Calculated properties

C2H10Cl2N2 (space group P2_1/c, #14) was studied in r2SCAN+rVV10, where its 44 component of the elastic stiffness tensor in Voigt notation equals 9.7 GPa, its 55 component of the elastic stiffness tensor in Voigt notation equals 5.9 GPa, its 66 component of the elastic stiffness tensor in Voigt notation equals 10.0 GPa, its 15 component of the elastic stiffness tensor in Voigt notation equals -0.5 GPa, its 25 component of the elastic stiffness tensor in Voigt notation equals -1.5 GPa and its 35 component of the elastic stiffness tensor in Voigt notation equals 2.0 GPa. Within r2SCAN meta-GGA, BiPd4As3 (space group Imm2, #44) is found to have a shortest Pd–As distance of 2.45 Å and a shortest Pd–Bi distance of 2.96 Å. Ga5Ag13 (space group Pm, #6) was studied in r2SCAN meta-GGA, where its average Bader volume of Ag equals 17.5 Å^3 and its average Bader volume of Ga equals 15.2 Å^3. Ru3MoY2 (space group R-3m, #166) was studied in r2SCAN meta-GGA, where its 11 component of the elastic stiffness tensor in Voigt notation equals 236 GPa, its 12 component of the elastic stiffness tensor in Voigt notation equals 127 GPa, its 13 component of the elastic stiffness tensor in Voigt notation equals 121 GPa, its 33 component of the elastic stiffness tensor in Voigt notation equals 281 GPa, its 44 component of the elastic stiffness tensor in Voigt notation equals 33.5 GPa and its 14 component of the elastic stiffness tensor in Voigt notation equals 6.2 GPa. Within r2SCAN meta-GGA, Nb2FePd (space group P4/mmm) is found to have a mean atomic volume of 15.4 Å3/atom. CaSiCl (space group R-3m, #166) was studied in HSE06 hybrid DFT, where its computed minimum direct band gap equals 1.81 eV and its computed band-gap energy (incl. SOC) equals 0.49 eV. GaLuF6 (space group Fm-3m, #225) was studied in r2SCAN shifted to the HSE06 gap, where its direct optical absorption onset E_onset at 10 μm⁻¹ equals 10.24 eV, its direct-transition absorption coefficient α(589 nm) equals 0.00 per μm and its η_max of an ideal 0.5 μm thick solar cell (direct transitions only) equals 0.0 %. Gd2H2BrCl3 (space group P3m1, #156) was studied in r2SCAN+rVV10, where its valence-band hole effective mass within the ab plane equals 2.5 m₀ and its c-axis hole effective mass equals 4.3 m₀. Within r2SCAN meta-GGA, SrCu6Ge2 (space group P4/mmm) is found to have an unscreened free-carrier plasma energy ħω_p of 5.48 eV, a smallest eigenvalue of the unscreened plasma frequency tensor of 5.04 eV, a lowest plasmon energy of 14.02 eV, a −ε′/ε″ (633 nm) of 0.54, a solar absorptance of an opaque sample of 35 % and a visible transmittance T_vis at a film thickness of 10 nm of 28 %. Within r2SCAN meta-GGA, Zn4CaGe3 (space group P4/mmm, #123) is found to have an enthalpy of formation of -0.20 eV per atom. Within r2SCAN+U, MnCr2AsO8 (space group Cmmm) is found to have a magnetic moment per atom of 0.17 Bohr magnetons per atom. Within r2SCAN meta-GGA, CuIrCo2Zr8 (space group C222, #21) is found to have a density of states at the Fermi level of 1.01 per eV per atom. C20H8Cl2N4O4 (space group P2_1/c, #14) was studied in r2SCAN+rVV10, where its n(N 2p) per atom summed over filled states equals 3.6, its centroid of the occupied N 2p PDOS (E_VBM = 0) equals -4.37 eV, its n(Cl 3p) per atom summed over filled states equals 5.1 and its centroid of the occupied Cl 3p PDOS (E_VBM = 0) equals -2.44 eV. Within r2SCAN meta-GGA, Ni3Mg2Si Laves phase is found to have a density of states at the Fermi level of 0.37 per eV per atom. C5H10Br2O2 (space group P2_1/c, #14) was studied in r2SCAN+rVV10, where its 46 component of the elastic stiffness tensor in Voigt notation equals 3.4 GPa. Within r2SCAN meta-GGA, MnWZr (space group Imma, #74) is found to have a magnetic moment per atom of 0.00 Bohr magnetons per atom.